Computed values

monoclinic ZrO<sub>2</sub> (P2<sub>1</sub>/c), chlorine–vacancy defect pair (ClO–VO), charge -2, spin 1/2, on the O site with 4 Zr at a mean 2.21 Å and the O site with 3 Zr at a mean 2.09 Å, about C1 symmetry, nucleus: Zr with 7 O at 2.06 to 2.25 Å, 3.44 Å from the atom with the most spin by r2SCAN on HSE06 geometries (remark: not checked against measurements) => quadrupole interaction constant eQV_zz/h for zirconium-91 -26.7 MHz